Simulation summary

Crystal	Space group	Case	Theory	Remark	Result
intermetallic WTi4	C2/m, #12	-	r2SCAN meta-GGA	-	density of states within about 0.2 eV of the Fermi level 1.344 states/eV per atom
hafnium titanium niobium nitride (Hf2Ti3NbN6)	P-3m1, #164	-	WC	doubtful: it includes the strain energy of another functional's geometry	formation energy -2.05 eV per atom
CaBa2GeTe4	P2/m, #10	using the Ba2CaSnTe4 cell parameters	GGA-PBEsol	without LO-TO splitting	highest zone-center phonon frequency 171 cm⁻¹
molybdenum zirconium carbide (MoZr2C3)	P3m1, #156	-	GGA-PBEsol	-	bulk modulus 181 GPa
AgHg2Cu3	P-3m1	-	DFT-LDA	doubtful: it includes the strain energy of another functional's geometry	formation energy 0.09 eV per atom
InB3As4	P-4m2	-	BEEF-vdW	-	volume 17.3 Å³ per atom
Sc2ZrPdPt2	C2/c	-1% biaxial strain in the (001) plane	DFT-LDA	-	computed band gap 0.00 eV
intermetallic WRu2Ni	P4/mmm, #123	-	MACE-MPA-0 (machine-learned potential)	-	elastic constant C44 172.2 GPa; Poisson's ratio (Hill average) 0.301; longitudinal speed of sound in a polycrystal 6.116 km/s; transverse speed of sound in a polycrystal 3.261 km/s; elastic Debye temperature 455.2 K
gold sulfide (Au2S)	Pn-3m, #224	-	GW (G0W0@PBEsol)	-	computed smallest direct gap 2.841 eV
Ga3Zn3Pd2AgSr3	Cm, #8	-	HSE06 hybrid DFT	doubtful	energy of mixing from SrPdZnGa and SrAgZnGa in the R3m structure 6.885 meV/atom
intermetallic Mg3Mn2FePt6	Cmmm, #65	-	MACE-MPA-0 (machine-learned potential)	not the ground state	transverse speed of sound in a polycrystal 2.109 km/s; elastic Debye temperature 283.8 K
CdAu2F8	C2/m	-	BEEF-vdW	doubtful	hole mass (harmonic mean over directions) 3.970 m_e